First-principles data

amorphous gallium zinc oxide with an atomic Ga:Zn ratio of 1:2, O atom (bonded to 4 Zn; 2.53 Å from the defect) at interstitial H (charge +1; as a hydroxyl; nearest metals Zn at 2.4 Å, Zn at 2.4 Å, Zn at 2.4 Å, Ga at 2.6 Å and Zn at 2.8 Å)
functional: LAK on r2SCAN geometries
remark: such values missed their lab check; a learned potential made the glass; includes a lasting rearrangement of the glass
¹⁷O C_Q: -1.32 MHz

amorphous gallium zinc oxide with an atomic Ga:Zn ratio of 2:1, O atom (bonded to 3 Ga; 3.71 Å from the defect) at interstitial H (charge +1; as a hydroxyl; nearest metals Ga at 2.4 Å, Zn at 2.5 Å, Ga at 2.5 Å, Ga at 2.6 Å and Zn at 3.3 Å)
functional: HSE06 on r2SCAN geometries
remark: such values missed their lab check; a learned potential made the glass
¹⁷O C_Q: 5.95 MHz

amorphous indium gallium oxide with an atomic In:Ga ratio of 1:5, O atom (bonded to 3 Ga; 3.73 Å from the defect) at an O vacancy holding two H (charge 0; as two H on metals; the missing O was bonded to 3 Ga; nearest metals Ga at 2.0 Å, Ga at 2.1 Å, Ga at 2.5 Å, Ga at 3.4 Å and In at 3.5 Å)
functional: r2SCAN meta-GGA
remark: such values missed their lab check; a learned potential made the glass
¹⁷O C_Q: 5.85 MHz
electric field gradient asymmetry parameter: 0.27

amorphous phase of In-Ga-Zn-O with 3:1:2 cation stoichiometry, O atom (bonded to 2 In and 2 Zn; 3.49 Å from the defect) at an O vacancy (charge +2; the missing O was bonded to 3 In; nearest metals In at 2.5 Å, In at 2.6 Å, In at 3.0 Å, Zn at 3.2 Å and Zn at 3.4 Å)
functional: r2SCAN meta-GGA
remark: such values missed their lab check; a learned potential made the glass
¹⁷O C_Q: 1.97 MHz
electric field gradient asymmetry parameter: 0.01

amorphous In-Ga oxide (In:Ga = 3:1), O atom (bonded to 3 In at 2.04 to 2.15 Å) (the higher in coupling of 2 such), defect-free, quenched sample 6
functional: r2SCAN with semicore states
remark: such values missed their lab check; a learned potential made the glass
¹⁷O C_Q: 5.79 MHz

amorphous In-Zn oxide (In:Zn = 2:1), O atom (bonded to 2 In and 1 Zn at 1.99 to 2.09 Å), defect-free, quenched sample 7
functional: LAK on r2SCAN geometries
remark: such values missed their lab check; a learned potential made the glass
¹⁷O C_Q: -2.72 MHz

amorphous Ga2O3, O atom (bonded to 3 Ga; 3.07 Å from the defect) at an O vacancy (charge 0; the missing O was bonded to 3 Ga; nearest metals Ga at 1.5 Å, Ga at 1.6 Å, Ga at 2.1 Å, Ga at 3.2 Å and Ga at 3.4 Å)
functional: HSE06 on r2SCAN geometries
remark: such values missed their lab check; a learned potential made the glass
¹⁷O C_Q: 5.33 MHz

low-density a-InGaZnO4 (ρ = 5.24 g/cm³), O atom (bonded to 1 In and 3 Zn; 2.86 Å from the defect) at an O vacancy holding two H (charge 0; as two H on metals; the missing O was bonded to 1 In, 1 Ga and 1 Zn; nearest metals Ga at 1.7 Å, Zn at 2.0 Å, In at 2.6 Å, Zn at 3.0 Å and In at 3.6 Å)
functional: HSE06 on r2SCAN geometries
remark: such values missed their lab check; a learned potential made the glass; includes a lasting rearrangement of the glass
¹⁷O C_Q: 2.97 MHz

amorphous Ga-Zn oxide (Ga:Zn = 1:1), O atom (bonded to 2 Ga and 2 Zn; to 2 Ga and 1 Zn without the defect; 2.81 Å from the defect) at an O vacancy (charge +2; the missing O was bonded to 4 Zn; nearest metals Zn at 1.8 Å, Zn at 2.1 Å, Zn at 2.4 Å, Zn at 2.5 Å and Ga at 3.0 Å)
functional: LAK on r2SCAN geometries
remark: such values missed their lab check; a learned potential made the glass
¹⁷O C_Q: 4.08 MHz

amorphous phase of In-Ga-Zn-O with 10:1:1 cation stoichiometry, O atom (bonded to 3 In and 1 Zn; 3.66 Å from the defect) at an O vacancy with one H 2.5 Å away (charge -1; as H on metal; the missing O was bonded to 2 In and 1 Ga; the metals nearest to the vacant site are In at 1.4 Å, Ga at 1.6 Å, In at 2.2 Å, In at 3.2 Å and In at 3.5 Å)
functional: LAK on r2SCAN geometries
remark: such values missed their lab check; a learned potential made the glass; metals trap two of the electrons, and in HSE06 such forms are almost never as stable as charge +1
¹⁷O C_Q: -4.14 MHz

amorphous phase of In-Ga-Zn-O with 3:1:1 cation stoichiometry, O atom (bonded to 2 In and 1 Ga; 3.96 Å from the defect) at an O vacancy with one H 2.1 Å away (charge -1; as H on metal; the missing O was bonded to 1 In and 3 Zn; the metals nearest to the vacant site are Zn at 1.6 Å, Zn at 1.9 Å, In at 2.0 Å, Zn at 2.7 Å and Zn at 3.3 Å)
functional: HSE06 on r2SCAN geometries
remark: such values missed their lab check; a learned potential made the glass; it may ionize in a larger cell; metals trap two of the electrons, and in HSE06 such forms are almost never as stable as charge +1
¹⁷O C_Q: 3.12 MHz

amorphous indium gallium oxide with an atomic In:Ga ratio of 1:2, O atom (bonded to 3 Ga at 1.83 to 1.92 Å), defect-free, melt-quenched sample 5
functional: LAK on r2SCAN geometries
remark: such values missed their lab check; a learned potential made the glass
¹⁷O C_Q: 4.67 MHz

In2O3 (amorphous), O atom (bonded to 4 In at 2.06 to 2.59 Å), defect-free, melt-quenched sample 5
functional: r2SCAN with semicore states
remark: such values missed their lab check; a learned potential made the glass
¹⁷O C_Q: -2.35 MHz

amorphous phase of In-Ga-Zn-O with 4:1:1 cation stoichiometry, O atom (bonded to 3 In and 1 Zn; 3.93 Å from the defect) at interstitial H (charge -1; as a hydroxyl; nearest metals Zn at 2.5 Å, In at 2.5 Å, In at 2.7 Å, In at 2.8 Å and In at 3.0 Å)
functional: HSE06 on r2SCAN geometries
remark: such values missed their lab check; a learned potential made the glass; metals trap two of the electrons, and in HSE06 such forms are almost never as stable as charge +1; includes a lasting rearrangement of the glass
¹⁷O C_Q: 2.74 MHz

amorphous indium zinc oxide with an atomic In:Zn ratio of 1:1, O atom (bonded to 2 In and 1 Zn at 1.95 to 2.09 Å), defect-free, melt-quenched sample 7
functional: r2SCAN with semicore states
remark: such values missed their lab check; a learned potential made the glass
¹⁷O C_Q: 4.24 MHz

amorphous indium zinc oxide with an atomic In:Zn ratio of 1:2, O atom (bonded to 1 In and 3 Zn; 3.85 Å from the defect) at an O vacancy holding one H (charge -1; as H on metal; the missing O was bonded to 2 In and 2 Zn; nearest metals In at 1.9 Å, Zn at 2.1 Å, Zn at 2.1 Å, In at 2.2 Å and Zn at 3.5 Å)
functional: LAK on r2SCAN geometries
remark: such values missed their lab check; a learned potential made the glass; it may ionize in a larger cell; metals trap two of the electrons, and in HSE06 such forms are almost never as stable as charge +1
¹⁷O C_Q: -0.77 MHz

amorphous phase of In-Ga-Zn-O with 1:4:1 cation stoichiometry, O atom (bonded to 2 Ga and 1 Zn; 3.23 Å from the defect) at interstitial H (charge +1; as a hydroxyl; nearest metals Zn at 2.5 Å, Ga at 2.5 Å, Ga at 2.6 Å, Zn at 2.6 Å and Ga at 2.7 Å)
functional: HSE06 on r2SCAN geometries
remark: such values missed their lab check; a learned potential made the glass
¹⁷O C_Q: -3.76 MHz

amorphous phase of In-Ga-Zn-O with 1:3:6 cation stoichiometry, O atom (bonded to 2 Ga and 1 Zn at 1.83 to 1.96 Å), defect-free, melt-quenched sample 6
functional: r2SCAN with semicore states
remark: such values missed their lab check; a learned potential made the glass
¹⁷O C_Q: 5.12 MHz

amorphous In-Zn oxide (In:Zn = 5:1), O atom (bonded to 2 In and 2 Zn; to 3 In and 1 Zn without the defect; 2.76 Å from the defect) at an O vacancy holding two H (charge 0; as two H on metals; the missing O was bonded to 3 In; nearest metals In at 1.8 Å, In at 2.2 Å, In at 2.3 Å, In at 3.1 Å and In at 3.3 Å)
functional: r2SCAN meta-GGA
remark: such values missed their lab check; a learned potential made the glass; includes a lasting rearrangement of the glass
¹⁷O C_Q: 3.10 MHz
electric field gradient asymmetry parameter: 0.27

amorphous In-Ga-Zn oxide (In:Ga:Zn = 2:1:2), O atom (bonded to 2 In and 1 Ga; 3.09 Å from the defect) at interstitial H (charge -1; as a hydroxyl; nearest metals Zn at 2.4 Å, In at 2.5 Å, Zn at 2.7 Å, In at 2.9 Å and In at 3.0 Å)
functional: HSE06 on r2SCAN geometries
remark: such values missed their lab check; a learned potential made the glass; it may ionize in a larger cell; metals trap two of the electrons, and in HSE06 such forms are almost never as stable as charge +1
¹⁷O C_Q: 6.52 MHz

amorphous In-Ga-Zn oxide (In:Ga:Zn = 2:3:1), O atom (bonded to 3 In and 1 Zn; 2.97 Å from the defect) at an O vacancy (charge 0; the missing O was bonded to 1 In and 2 Ga; nearest metals Ga at 1.7 Å, Ga at 1.8 Å, In at 2.6 Å, In at 3.2 Å and Zn at 3.5 Å)
functional: LAK on r2SCAN geometries
remark: such values missed their lab check; a learned potential made the glass
¹⁷O C_Q: 2.10 MHz

amorphous indium gallium oxide with an atomic In:Ga ratio of 2:1, O atom (bonded to 4 In; 2.88 Å from the defect) at an O vacancy holding one H (charge +1; as H on metal; the missing O was bonded to 4 In; nearest metals In at 2.0 Å, In at 2.3 Å, In at 2.4 Å, In at 2.5 Å and In at 3.3 Å)
functional: LAK on r2SCAN geometries
remark: such values missed their lab check; a learned potential made the glass; includes a lasting rearrangement of the glass
¹⁷O C_Q: -1.33 MHz

amorphous In-Ga-Zn oxide (In:Ga:Zn = 1:3:2), O atom (bonded to 3 Ga; to 3 Ga and 1 Zn without the defect; 2.28 Å from the defect) at an O vacancy (charge 0; the missing O was bonded to 1 In, 2 Ga and 1 Zn; nearest metals In at 1.6 Å, Ga at 2.0 Å, Zn at 2.1 Å, Ga at 2.2 Å and Zn at 3.6 Å)
functional: HSE06 on r2SCAN geometries
remark: such values missed their lab check; a learned potential made the glass
¹⁷O C_Q: 3.93 MHz

amorphous phase of In-Ga-Zn-O with 1:1:2 cation stoichiometry, O atom (bonded to 1 Ga and 3 Zn; 3.02 Å from the defect) at an O vacancy (charge 0; the missing O was bonded to 2 Ga and 1 Zn; nearest metals Zn at 1.5 Å, Ga at 1.8 Å, Ga at 2.1 Å, Zn at 3.1 Å and Zn at 3.3 Å)
functional: HSE06 on r2SCAN geometries
remark: such values missed their lab check; a learned potential made the glass; includes a lasting rearrangement of the glass
¹⁷O C_Q: 3.25 MHz